Calculations on C$_{13}$H$_{20}$BNO$_2$ in No. 2 with r2SCAN+rVV10 yield a hole effective mass along a direction 20° from [1$\bar{1}$1] of 9.0 m_0, a hole effective mass along a direction 22° from [10$\bar{1}$] of 12 m_0 and a hole effective mass along a direction 2° from [110] of 29 m_0.
With r2SCAN+rVV10, we obtain for TaOF3 in P42/mnm a m$_h$* (∥ c) of 0.60 m_0.
With r2SCAN+rVV10, we obtain for ordered Hg$_{0.5}$Cd$_{0.5}$Te in No. 156 an effective mass of holes in the a–b plane of 0.62 m_0 and a m$_h$* (∥ c) of 1.1 m_0.
With r²SCAN, we obtain for Sn3(P2O7)2 in P21/c a hole effective mass along a direction 5° from [10$\bar{1}$] of 5.1 m_0, a hole mass along the b-axis of 7.0 m_0 and a hole effective mass along a direction 4° from [101] of 13 m_0.
With r2SCAN+rVV10, we obtain for Ba$_2$CdS$_2$I$_2$ in No. 139 an effective mass of holes in the a–b plane of 0.24 m_0.
Calculations on Cs$_2$NiBr$_5$ in No. 107 with r2SCAN+U+rVV10 yield an effective mass of holes in the a–b plane of 1.6 m_0 and a m$_h$* (∥ c) of 2.7 m_0.
Calculations on CaAg$_2$CuF$_6$ in No. 14 with r²SCAN yield a hole effective mass at 6° from the normal to the ab plane of 7.0 m_0, a hole effective mass at 6° from the a axis of 23 m_0 and a hole mass along the b-axis of 32 m_0.
Calculations on Pb$_2$SnS$_3$ in No. 44 with r2SCAN+rVV10 yield a hole effective mass along a of 0.12 m_0, a hole mass along the b-axis of 0.13 m_0 and a m$_h$* (∥ c) of 0.14 m_0.